Relaxed structures from a DFT study of Ta on Si's site at the 30° Shockley partial in Si (Fd-3m)

They can include metastable forms and reference structures, such as a clean host or a free molecule. Learned potentials proposed many of the starting structures, and made any amorphous part.

The defect in the perfect supercell (Si575Ta, net moment 3 μB), relaxed in r2SCAN:
576
Lattice="20.0042 -18.8602 0 20.0042 18.8602 0 0 0 15.3993" pbc="T T T"
Si 20.004 -16.503 0
Si 22.226 -15.717 0.001
Si 15.558 -13.363 0
Si 22.225 -13.359 0.001
Si 17.78 -12.575 0
Si 24.448 -12.573 0.002
Si 11.114 -10.218 0
Si 17.78 -10.217 0
Si 24.442 -10.215 0.002
Si 13.336 -9.431 0
Si 20.002 -9.43 0
Si 26.662 -9.418 0.015
Si 13.336 -7.073 0
Si 20.003 -7.072 0
Si 26.675 -7.062 0
Si 8.891 -6.287 0
Si 15.558 -6.287 0
Si 22.226 -6.286 0.001
Si 8.891 -3.929 0
Si 15.559 -3.929 0
Si 22.227 -3.928 0
Si 28.892 -3.936 0
Si 35.565 -3.936 0.002
Si 31.118 -3.164 -0.001
Si 4.446 -3.143 0
Si 11.114 -3.143 0
Si 17.781 -3.143 0
Si 24.45 -3.143 0
Si 4.446 -0.785 0
Si 11.114 -0.785 0
Si 17.782 -0.786 0
Si 24.45 -0.786 0
Si 31.117 -0.798 0.001
Si 37.786 -0.787 0
Si 0 0 0
Si 6.668 0 0
Si 13.336 0.001 0
Si 20.005 0 0
Si 26.673 -0.001 0
Si 33.34 2.349 -0.001
Si 6.668 2.358 0.001
Si 13.337 2.359 0.001
Si 20.005 2.358 0
Si 26.673 2.356 0
Si 8.891 3.144 0.001
Si 15.559 3.144 -0.001
Si 22.228 3.144 0
Si 28.896 3.14 -0.001
Si 35.562 3.139 0
Si 8.891 5.503 0.003
Si 22.228 5.501 0
Si 28.896 5.498 -0.001
Si 17.784 6.29 -0.001
Si 24.451 6.287 0
Si 31.118 6.284 0
Si 11.098 8.648 0.027
Si 24.451 8.645 0
Si 20.009 9.434 0
Si 26.674 9.43 0
Si 20.004 11.791 -0.001
Si 26.673 11.788 0
Si 15.542 12.565 0.001
Si 22.227 12.575 0
Si 22.228 14.932 0
Si 17.781 15.716 0
Si 13.381 9.408 0.079
Si 18.892 -15.717 1.925
Si 18.892 -13.36 1.925
Si 25.561 -13.358 1.926
Si 14.447 -12.575 1.925
Si 21.114 -12.573 1.926
Si 14.447 -10.217 1.925
Si 21.113 -10.216 1.926
Si 27.783 -10.213 1.929
Si 10.003 -9.431 1.925
Si 16.669 -9.43 1.925
Si 23.334 -9.428 1.928
Si 29.999 -9.406 1.935
Si 10.003 -7.073 1.925
Si 16.669 -7.073 1.925
Si 23.337 -7.071 1.926
Si 30.009 -7.054 1.92
Si 12.225 -6.287 1.925
Si 18.892 -6.287 1.925
Si 25.56 -6.286 1.925
Si 32.239 -6.294 1.909
Si 5.558 -3.929 1.925
Si 12.225 -3.929 1.925
Si 18.893 -3.929 1.925
Si 25.561 -3.928 1.926
Si 32.23 -3.936 1.927
Si 7.78 -3.143 1.925
Si 14.447 -3.143 1.925
Si 21.115 -3.143 1.925
Si 27.784 -3.144 1.924
Si 34.451 -3.147 1.923
Si 1.112 -0.785 1.925
Si 7.78 -0.786 1.925
Si 14.448 -0.785 1.925
Si 21.116 -0.785 1.925
Si 27.784 -0.786 1.925
Si 34.452 -0.789 1.925
Si 3.334 0.001 1.925
Si 10.002 0 1.925
Si 16.671 0 1.924
Si 23.339 0 1.925
Si 30.006 -0.002 1.925
Si 36.674 -0.002 1.925
Si 3.334 2.358 1.925
Si 10.002 2.357 1.926
Si 16.671 2.358 1.924
Si 23.339 2.358 1.925
Si 30.006 2.356 1.925
Si 36.674 2.356 1.925
Si 5.556 3.145 1.926
Si 12.224 3.144 1.925
Si 18.894 3.144 1.925
Si 25.562 3.143 1.925
Si 32.229 3.139 1.924
Si 12.222 5.503 1.926
Si 18.894 5.502 1.924
Si 25.562 5.501 1.925
Si 32.229 5.497 1.924
Si 7.779 6.29 1.927
Si 14.45 6.267 1.929
Si 21.117 6.288 1.925
Si 27.785 6.285 1.924
Si 21.119 8.646 1.925
Si 27.785 8.643 1.924
Si 16.69 9.442 1.926
Si 23.341 9.431 1.925
Si 16.669 11.798 1.922
Si 23.339 11.789 1.925
Si 18.894 12.575 1.926
Si 25.562 12.574 1.925
Si 18.894 14.932 1.924
Si 21.116 15.717 1.925
Si 14.482 8.619 1.981
Si 20.004 -16.503 3.85
Si 15.558 -13.361 3.85
Si 22.226 -13.359 3.85
Si 11.114 -10.218 3.849
Si 13.336 -9.431 3.85
Si 13.336 -7.073 3.85
Si 26.673 -7.068 3.85
Si 8.892 -6.287 3.85
Si 15.558 -6.287 3.85
Si 28.896 -6.282 3.848
Si 8.892 -3.929 3.85
Si 15.559 -3.929 3.85
Si 22.226 -3.928 3.85
Si 35.563 -3.927 3.849
Si 11.114 -3.143 3.85
Si 17.781 -3.144 3.849
Si 24.449 -3.143 3.85
Si 31.118 -3.144 3.849
Si 4.446 -0.785 3.85
Si 17.782 -0.787 3.849
Si 24.45 -0.785 3.85
Si 31.117 -0.787 3.85
Si 37.786 -0.786 3.85
Si 0 0 3.85
Si 13.336 0.001 3.85
Si 20.005 0 3.85
Si 26.672 0.001 3.85
Si 33.34 -0.002 3.849
Si 20.005 2.358 3.85
Si 26.672 2.358 3.85
Si 33.34 2.355 3.85
Si 22.228 3.144 3.85
Si 35.562 3.142 3.85
Si 22.228 5.501 3.849
Si 28.895 5.5 3.85
Si 17.784 6.288 3.85
Si 24.451 6.287 3.85
Si 31.118 6.285 3.849
Si 24.452 8.645 3.85
Si 26.674 9.43 3.85
Si 13.335 11.8 3.845
Si 20.007 11.79 3.85
Si 26.674 11.787 3.85
Si 15.559 12.576 3.85
Si 22.228 14.932 3.85
Si 17.782 15.717 3.85
Si 22.226 -15.716 3.85
Si 17.78 -12.574 3.85
Si 24.448 -12.572 3.85
Si 17.78 -10.216 3.85
Si 24.447 -10.214 3.851
Si 20.002 -9.43 3.85
Si 26.669 -9.426 3.852
Si 20.003 -7.072 3.85
Si 22.225 -6.286 3.85
Si 28.894 -3.926 3.85
Si 4.446 -3.143 3.85
Si 11.114 -0.786 3.85
Si 6.668 0 3.85
Si 6.668 2.358 3.85
Si 13.336 2.359 3.85
Si 8.89 3.145 3.85
Si 15.56 3.138 3.852
Si 28.895 3.143 3.85
Si 8.89 5.502 3.851
Si 15.564 5.494 3.857
Si 11.111 6.291 3.85
Si 11.109 8.648 3.851
Si 17.788 8.645 3.854
Si 13.328 9.444 3.862
Si 20.01 9.433 3.851
Si 22.229 12.574 3.851
Si 18.892 -15.717 5.775
Si 18.892 -13.36 5.775
Si 25.56 -13.358 5.775
Si 14.447 -12.574 5.775
Si 21.115 -12.573 5.775
Si 14.447 -10.217 5.775
Si 21.114 -10.215 5.775
Si 27.782 -10.213 5.775
Si 10.003 -9.431 5.775
Si 16.669 -9.43 5.775
Si 23.335 -9.428 5.775
Si 30.003 -9.424 5.775
Si 10.003 -7.074 5.775
Si 16.669 -7.072 5.775
Si 23.338 -7.071 5.775
Si 30.006 -7.067 5.775
Si 12.225 -6.287 5.775
Si 18.891 -6.286 5.775
Si 25.561 -6.285 5.775
Si 32.23 -6.285 5.775
Si 5.558 -3.929 5.775
Si 12.225 -3.93 5.775
Si 18.892 -3.929 5.775
Si 25.561 -3.927 5.775
Si 32.227 -3.928 5.775
Si 7.78 -3.143 5.775
Si 14.447 -3.143 5.775
Si 21.115 -3.143 5.775
Si 27.783 -3.141 5.775
Si 34.451 -3.144 5.775
Si 1.112 -0.786 5.775
Si 7.78 -0.786 5.775
Si 14.448 -0.786 5.775
Si 21.116 -0.785 5.775
Si 27.783 -0.784 5.775
Si 34.451 -0.787 5.775
Si 3.334 0 5.775
Si 10.002 0 5.775
Si 16.672 -0.004 5.775
Si 23.338 0.001 5.775
Si 30.007 0 5.775
Si 36.674 -0.001 5.775
Si 3.334 2.358 5.775
Si 10.002 2.358 5.775
Si 16.674 2.352 5.775
Si 23.339 2.358 5.775
Si 30.006 2.357 5.775
Si 36.674 2.357 5.775
Si 5.556 3.144 5.775
Si 12.224 3.145 5.775
Si 18.894 3.143 5.775
Si 25.562 3.144 5.775
Si 32.229 3.142 5.775
Si 12.223 5.503 5.775
Si 18.896 5.501 5.775
Si 25.562 5.501 5.775
Si 32.229 5.499 5.775
Si 7.778 6.289 5.775
Si 14.446 6.288 5.775
Si 21.118 6.287 5.775
Si 27.784 6.287 5.775
Si 14.451 8.646 5.775
Si 21.12 8.645 5.775
Si 27.785 8.644 5.775
Si 16.673 9.435 5.775
Si 23.343 9.431 5.775
Si 16.671 11.792 5.775
Si 23.341 11.788 5.775
Si 18.895 12.575 5.775
Si 25.563 12.574 5.775
Si 18.893 14.932 5.775
Si 21.116 15.717 5.775
Si 20.004 -16.503 7.7
Si 22.226 -15.716 7.7
Si 15.558 -13.361 7.7
Si 22.226 -13.359 7.7
Si 17.781 -12.574 7.7
Si 24.448 -12.572 7.7
Si 11.114 -10.218 7.7
Si 17.78 -10.216 7.7
Si 24.447 -10.214 7.699
Si 13.336 -9.431 7.7
Si 20.002 -9.429 7.699
Si 26.669 -9.426 7.698
Si 13.336 -7.073 7.7
Si 20.003 -7.072 7.699
Si 26.673 -7.068 7.7
Si 8.892 -6.287 7.7
Si 15.558 -6.287 7.7
Si 22.225 -6.286 7.699
Si 28.896 -6.282 7.701
Si 8.892 -3.929 7.7
Si 15.559 -3.929 7.7
Si 22.226 -3.928 7.7
Si 28.894 -3.926 7.699
Si 35.563 -3.927 7.7
Si 4.446 -3.143 7.7
Si 11.114 -3.143 7.7
Si 17.781 -3.144 7.7
Si 24.449 -3.143 7.7
Si 31.118 -3.144 7.701
Si 4.446 -0.785 7.7
Si 11.114 -0.786 7.7
Si 17.782 -0.786 7.701
Si 24.45 -0.785 7.7
Si 31.117 -0.787 7.7
Si 37.786 -0.786 7.7
Si 0 0 7.7
Si 6.668 0 7.7
Si 13.336 0.001 7.7
Si 20.005 0 7.7
Si 26.672 0.001 7.7
Si 33.34 -0.002 7.7
Si 6.668 2.358 7.7
Si 13.336 2.359 7.699
Si 20.005 2.358 7.7
Si 26.672 2.358 7.7
Si 33.34 2.355 7.7
Si 8.89 3.145 7.699
Si 15.561 3.138 7.698
Si 22.228 3.144 7.7
Si 28.895 3.143 7.7
Si 35.562 3.142 7.7
Si 8.889 5.502 7.699
Si 15.564 5.494 7.693
Si 22.228 5.501 7.7
Si 28.895 5.5 7.7
Si 11.111 6.291 7.699
Si 17.784 6.288 7.7
Si 24.451 6.287 7.7
Si 31.118 6.285 7.7
Si 11.109 8.648 7.699
Si 17.788 8.646 7.696
Si 24.452 8.645 7.7
Si 13.327 9.444 7.687
Si 20.01 9.433 7.699
Si 26.675 9.43 7.7
Si 13.334 11.8 7.704
Si 20.007 11.79 7.7
Si 26.674 11.788 7.7
Si 15.559 12.576 7.7
Si 22.229 12.574 7.699
Si 22.228 14.932 7.7
Si 17.782 15.717 7.7
Si 18.892 -15.717 9.625
Si 18.892 -13.36 9.624
Si 25.561 -13.358 9.624
Si 14.447 -12.575 9.625
Si 21.114 -12.573 9.624
Si 14.447 -10.217 9.625
Si 21.113 -10.216 9.624
Si 27.783 -10.213 9.621
Si 10.003 -9.431 9.625
Si 16.669 -9.43 9.625
Si 23.334 -9.428 9.622
Si 29.999 -9.406 9.615
Si 10.003 -7.073 9.625
Si 16.67 -7.073 9.625
Si 23.337 -7.071 9.624
Si 30.008 -7.054 9.629
Si 12.225 -6.287 9.625
Si 18.892 -6.287 9.625
Si 25.56 -6.286 9.625
Si 32.239 -6.294 9.641
Si 5.557 -3.929 9.625
Si 12.225 -3.929 9.625
Si 18.893 -3.929 9.625
Si 25.561 -3.928 9.624
Si 32.23 -3.936 9.622
Si 7.78 -3.143 9.625
Si 14.447 -3.143 9.625
Si 21.115 -3.143 9.625
Si 27.784 -3.144 9.626
Si 34.451 -3.147 9.626
Si 1.112 -0.785 9.625
Si 7.78 -0.786 9.624
Si 14.448 -0.785 9.625
Si 21.116 -0.785 9.625
Si 27.784 -0.786 9.624
Si 34.452 -0.789 9.624
Si 3.334 0.001 9.624
Si 10.002 0 9.625
Si 16.671 0 9.625
Si 23.339 0 9.625
Si 30.006 -0.002 9.625
Si 36.674 -0.002 9.625
Si 3.334 2.358 9.624
Si 10.002 2.357 9.624
Si 16.671 2.358 9.625
Si 23.339 2.358 9.625
Si 30.006 2.356 9.624
Si 36.674 2.356 9.625
Si 5.556 3.145 9.624
Si 12.224 3.145 9.625
Si 18.894 3.145 9.625
Si 25.562 3.143 9.625
Si 32.229 3.139 9.626
Si 12.222 5.503 9.624
Si 18.894 5.502 9.626
Si 25.562 5.501 9.625
Si 32.229 5.498 9.625
Si 7.779 6.29 9.623
Si 14.45 6.267 9.621
Si 21.117 6.288 9.625
Si 27.785 6.285 9.625
Si 14.482 8.619 9.568
Si 21.118 8.646 9.625
Si 27.785 8.643 9.625
Si 16.689 9.443 9.624
Si 23.341 9.431 9.624
Si 16.669 11.799 9.627
Si 23.339 11.789 9.625
Si 18.894 12.575 9.624
Si 25.562 12.574 9.625
Si 18.894 14.932 9.625
Si 21.116 15.717 9.624
Si 20.004 -16.503 11.549
Si 22.226 -15.717 11.549
Si 15.558 -13.363 11.55
Si 22.225 -13.359 11.549
Si 17.78 -12.575 11.55
Si 24.448 -12.573 11.548
Si 11.114 -10.218 11.55
Si 17.78 -10.217 11.55
Si 24.443 -10.215 11.548
Si 13.336 -9.431 11.55
Si 20.003 -9.43 11.549
Si 26.662 -9.418 11.535
Si 13.336 -7.073 11.55
Si 20.003 -7.072 11.55
Si 26.675 -7.062 11.55
Si 8.891 -6.287 11.55
Si 15.558 -6.287 11.55
Si 22.226 -6.286 11.549
Si 8.891 -3.929 11.55
Si 15.559 -3.929 11.55
Si 22.227 -3.928 11.549
Si 28.892 -3.936 11.549
Si 35.565 -3.936 11.547
Si 4.446 -3.143 11.549
Si 11.114 -3.143 11.55
Si 17.781 -3.143 11.55
Si 24.45 -3.143 11.549
Si 4.446 -0.785 11.549
Si 11.114 -0.785 11.55
Si 17.782 -0.786 11.55
Si 24.45 -0.786 11.549
Si 31.117 -0.798 11.548
Si 37.786 -0.787 11.55
Si 0 0 11.549
Si 6.669 0 11.549
Si 13.336 0.001 11.55
Si 20.005 0 11.55
Si 26.673 -0.001 11.55
Si 6.668 2.358 11.549
Si 13.337 2.359 11.549
Si 20.005 2.358 11.55
Si 26.673 2.356 11.55
Si 8.891 3.144 11.549
Si 22.228 3.144 11.55
Si 35.562 3.139 11.55
Si 8.891 5.503 11.546
Si 22.228 5.501 11.549
Si 24.451 6.287 11.55
Si 11.098 8.648 11.523
Si 24.451 8.645 11.55
Si 13.381 9.407 11.471
Si 20.009 9.434 11.549
Si 26.674 9.43 11.55
Si 26.673 11.788 11.55
Si 15.542 12.566 11.549
Si 22.227 12.575 11.55
Si 22.228 14.932 11.55
Si 17.781 15.716 11.55
Si 28.902 -6.295 11.565
Si 31.118 -3.164 11.551
Si 33.339 -0.012 11.551
Si 33.34 2.349 11.55
Si 15.559 3.144 11.551
Si 28.896 3.14 11.551
Si 15.562 5.503 11.552
Si 28.896 5.498 11.55
Si 11.116 6.289 11.556
Si 17.784 6.29 11.551
Si 31.118 6.284 11.55
Si 17.786 8.647 11.552
Si 20.004 11.791 11.55
Si 13.298 11.867 11.618
Si 18.893 -15.717 13.475
Si 18.892 -13.36 13.475
Si 25.551 -13.366 13.474
Si 14.447 -12.576 13.475
Si 21.115 -12.573 13.475
Si 14.447 -10.218 13.474
Si 21.114 -10.216 13.474
Si 27.717 -10.242 13.475
Si 29.913 -9.45 13.475
Si 10.003 -9.431 13.475
Si 16.669 -9.431 13.475
Si 23.336 -9.427 13.475
Si 10.003 -7.073 13.475
Si 16.67 -7.073 13.474
Si 23.338 -7.07 13.474
Si 30.082 -6.997 13.474
Si 12.225 -6.287 13.475
Si 18.892 -6.287 13.475
Si 25.56 -6.285 13.475
Si 5.557 -3.929 13.475
Si 12.225 -3.929 13.475
Si 18.893 -3.929 13.474
Si 25.562 -3.928 13.474
Si 32.23 -3.902 13.474
Si 34.451 -3.164 13.475
Si 7.78 -3.143 13.475
Si 14.447 -3.143 13.475
Si 21.116 -3.143 13.474
Si 27.785 -3.146 13.474
Si 1.111 -0.786 13.474
Si 7.78 -0.785 13.474
Si 14.448 -0.785 13.474
Si 21.116 -0.786 13.474
Si 27.783 -0.789 13.474
Si 34.454 -0.798 13.474
Si 3.333 -0.002 13.475
Si 10.002 0.001 13.475
Si 16.671 0 13.474
Si 23.339 0 13.474
Si 30.009 -0.012 13.474
Si 36.675 -0.002 13.475
Si 30.008 2.349 13.474
Si 3.331 2.355 13.475
Si 10.001 2.359 13.475
Si 16.672 2.357 13.474
Si 23.339 2.357 13.474
Si 36.674 2.356 13.474
Si 5.553 3.138 13.475
Si 12.225 3.142 13.475
Si 18.894 3.144 13.475
Si 25.562 3.143 13.474
Si 32.229 3.137 13.475
Si 12.225 5.498 13.474
Si 18.895 5.502 13.475
Si 25.562 5.5 13.475
Si 32.229 5.496 13.475
Si 7.773 6.266 13.475
Si 14.441 6.289 13.475
Si 21.118 6.288 13.475
Si 27.785 6.286 13.475
Si 14.478 8.648 13.475
Si 21.118 8.646 13.474
Si 27.785 8.643 13.475
Si 23.34 9.432 13.475
Si 16.683 9.453 13.475
Ta 12.227 10.536 13.474
Si 16.666 11.805 13.475
Si 23.339 11.789 13.475
Si 18.891 12.577 13.475
Si 25.562 12.574 13.475
Si 18.894 14.933 13.475
Si 21.116 15.717 13.475
Si 13.299 11.866 15.331
Si 28.902 -6.295 15.383
Si 33.339 -0.012 15.397
Si 15.562 5.503 15.397
Si 11.116 6.288 15.393
Si 17.787 8.647 15.397
